Simulation summary

At the r²SCAN level, Sc3TiRu4 (space group R-3m) shows a minimum Sc–Ru interatomic distance of 2.66 Å and a minimum Ti–Ru interatomic distance of 2.66 Å.